Computed values

| formula | space group | theory | result |
|---|---|---|---|
| RhMgF5 | C2/c | r²SCAN | shortest Mg–F bond length 1.90 Å; shortest Rh–F bond length 1.97 Å |
| SnMn | P6/mmm | r²SCAN | nearest-neighbour Mn–Mn distance 2.76 Å; shortest Mn–Sn bond length 2.76 Å |
| Ga2In5Mg12 | C2/m | r²SCAN | shortest Mg–Ga bond length 2.85 Å; shortest Mg–In bond length 2.94 Å |
| LiTl4Np3Te8 | R-3m | r²SCAN+rVV10 | shortest Np–Te bond length 3.09 Å; shortest Li–Te bond length 3.10 Å; shortest Tl–Te bond length 3.40 Å |
| In2Mg3Ba | P6_3/mmc | r²SCAN | shortest Mg–In bond length 2.91 Å; nearest-neighbour Mg–Mg distance 3.12 Å; shortest Ba–In bond length 3.63 Å |
| Pd4NiSc5 | P4/mmm | r²SCAN | shortest Sc–Ni bond length 2.76 Å; shortest Sc–Pd bond length 2.84 Å |
| Mg5Sn2 | Ibam | r²SCAN | shortest Mg–Sn bond length 2.95 Å |
| InCdIBr4 | C2/m | r²SCAN+rVV10 | shortest In–Br bond length 2.46 Å; shortest Cd–Br bond length 2.63 Å; shortest Cd–I bond length 2.79 Å |
| La2Th2S7 | Imm2 | r²SCAN | shortest Th–S bond length 2.77 Å; shortest La–S bond length 2.80 Å |
| InTlFr2F6 | Fm-3m | r²SCAN | shortest In–F bond length 2.08 Å; shortest Tl–F bond length 2.68 Å; shortest Fr–F bond length 3.38 Å |
| PtCuF6 | Cc | r²SCAN+U | shortest Cu–F bond length 1.90 Å; shortest Pt–F bond length 1.92 Å |
| Bi2Pd3Ba | C2/m | r²SCAN | shortest Pd–Bi bond length 2.78 Å; shortest Ba–Bi bond length 3.50 Å; shortest Ba–Pd bond length 3.55 Å |
| Ga2PbO5 | Cmcm | r²SCAN | shortest Ga–O bond length 1.90 Å; shortest Pb–O bond length 2.08 Å |
| IrMnMoGe | F-43m | r²SCAN | shortest Mn–Ir bond length 2.63 Å; shortest Mo–Ge bond length 2.63 Å; shortest Mo–Mn bond length 2.63 Å |
| VTiSr2O6 | C2/m | r²SCAN+U | shortest V–O bond length 1.91 Å; shortest Ti–O bond length 1.95 Å; shortest Sr–O bond length 2.69 Å |
| V4Rh3Pt2 | C2/m | r²SCAN | nearest-neighbour V–V distance 2.59 Å; shortest V–Rh bond length 2.61 Å; shortest V–Pt bond length 2.63 Å |